* a-SiO2 with an OH site density of 4.1 sites/nm², reaction [C11H19O2]* + RuO4 → [C11H19O2]O2RuO2* at a full inhibitor layer of 2,2,6,6-tetramethyl-3,5-heptanedione (enol) (bound by Hthd + OH* → C11H19O2* + H2O; 1.4 per nm²), 1.45 nm² cell, gas at 10 Pa: transition-state theory on rev-vdW-DF2//r²SCAN+rVV10 (remark: not checked against measurements; one patch of a glass that a learned potential made; the product can fall back, so it assumes a further step that takes 1 s; the reference layer relaxed to a lower form; the slab has a lower form; with estimated vibrations) log10 of the net rate per site in s⁻¹, ignoring competing reactions (150 °C) -3.3, log10 of the net rate per site in s⁻¹, ignoring competing reactions (250 °C) -4.6, log10 of the net rate per site in s⁻¹, ignoring competing reactions (350 °C) -5.8